DFT results

Task: estimate the HSE06 result for Rb₂MnFeC₆N₆ (Fm3̄m, cubic).
Answer: net spin moment 0.31 μ_B/atom

Task: estimate the PBEsol result for TaCo₄Au (F4̄3m, cubic) (spins ferromagnetic) (remark: doubtful).
Answer: net spin moment 0.46 μ_B/atom